DFT results

| formula | space group | case | method | result |
|---|---|---|---|---|
| TiTa2 | I4/mmm | (110) surface, 9.3 Å film | PBEsol+SOC | calculated band gap 0.00 eV |
| Ag3Al5Cu2 | Cm | Zn atom occupying an Al lattice site (Zn_Al) (next to 1 Ag, 6 Al and 5 Cu), 1 in every 15 substituted | DFT-PBEsol | density of states within about 0.4 eV of the Fermi level 0.246 states/eV per atom |